Within r2SCAN meta-GGA, In7Ga2 [P-31m] is found to have a first-neighbor distance r(In–Ga) of 2.91 angstrom and a shortest In–In distance of 3.01 angstrom.
LaFe6Al6 [Immm] was studied in r2SCAN meta-GGA, where its 5d orbital population per La atom (occupied states) equals 2.8, its normalized first moment of the occupied La 5d projected density of states about EF equals -2.50 eV, its 4f orbital population per La atom (occupied states) equals 0.2, its normalized first moment of the occupied La 4f projected density of states about EF equals -1.66 eV, its 3d orbital population per Fe atom (occupied states) equals 6.8 and its normalized first moment of the occupied Fe 3d projected density of states about EF equals -2.40 eV.
SrPtZn6 [P4/mmm] was studied in r2SCAN meta-GGA, where its ε′(633 nm) equals -19 and its imaginary permittivity ε″ at 633 nm equals 14.
HfFeNiAl [F-43m] was studied in r2SCAN meta-GGA, where its C11 equals 254 GPa, its C12 equals 108 GPa and its C44 equals 95.9 GPa.
ordered Sr0.5Ca0.5SnO3 [Pmn2_1] was studied in r2SCAN+SOC, where its valence-band spin splitting Δv equals 0.00 meV and its CB spin splitting equals 0.00 meV.
LaCo2C2 [I4/mmm] was studied in r2SCAN meta-GGA, where its optical absorption per unit volume of a small spherical particle in water between 400 and 700 nm equals 18 μm²/μm³ and its optical absorption per unit volume of a small spherical particle in water between 700 and 1350 nm equals 6.1 μm²/μm³.
ordered Ba0.75Sr0.25Y2CuO5 [Pm] was studied in r2SCAN meta-GGA, where its average volume per atom equals 13.6 Å3/atom.
Within r2SCAN meta-GGA, Sc2Ni2Sn3 [Cmcm] is found to have a plasma frequency of 2.88 eV, a Fermi velocity vF (rms) of 3.44 ×10⁵ m/s, a product of resistivity and mean free path of 22.0 ×10⁻¹⁶ Ω m², an ωp,min of 2.65 eV, a ħω_p (max) of 3.20 eV and a product of bulk resistivity and mean free path (ρ0λ) along the optimal axis of 18.7 ×10⁻¹⁶ Ω m².
The 155Gd Mössbauer spectrum of GdZn2 [Imma] was studied in r2SCAN meta-GGA, where its Gd isomer shift relative to the SmPd3 source equals 0.38 mm/s, its Gd Mössbauer quadrupole coupling constant e²qQ equals -2.46 mm/s, its EFG tensor eigenvalue Vzz for Gd equals -5.59 ×10²¹ V/m² and its (Vxx − Vyy)/Vzz at the Gd site equals 0.48.
BiZnVO5 [P2_1/c] was studied in r2SCAN meta-GGA, where its average volume per atom equals 13.9 Å3/atom.
Within r2SCAN+U, K2NaMoF6 [Fm-3m] is found to have a VBM offset between the two spin channels of 3.21 eV and an opposite-spin conduction band edge above the CBM of 0.24 eV.
Within r2SCAN+U, CsCu2F4 [C2/c] is found to have an energy above the hull (EAH) of 108 meV per atom and a density of 4.73 g/cc.
WCr4Ir [F-43m] was studied in r2SCAN meta-GGA, where its calculated band gap equals 0.00 eV.
Within r2SCAN meta-GGA, Ti2Se3 [C2/c] is found to have a plasma frequency of 1.48 eV, a Fermi velocity vF (rms) of 2.22 ×10⁵ m/s, a product of resistivity and mean free path of 54.1 ×10⁻¹⁶ Ω m², an ωp,min of 1.18 eV, a ħω_p (max) of 1.77 eV and a product of bulk resistivity and mean free path (ρ0λ) along the optimal axis of 37.6 ×10⁻¹⁶ Ω m².
Within r2SCAN meta-GGA, LaNi2B [P6_222] is found to have a width of the photon-energy range with hyperbolic dispersion of 0.00 eV and an average interband contribution to Im(ε) in the 800–2500 nm range of 38.
Within r2SCAN+rVV10, Ba3AsBr2 [Immm] is found to have a plasma frequency of 3.05 eV, a Fermi velocity vF (rms) of 6.07 ×10⁵ m/s, a product of resistivity and mean free path of 32.6 ×10⁻¹⁶ Ω m², an ωp,min of 2.81 eV, a ħω_p (max) of 3.23 eV and a product of bulk resistivity and mean free path (ρ0λ) along the optimal axis of 29.9 ×10⁻¹⁶ Ω m².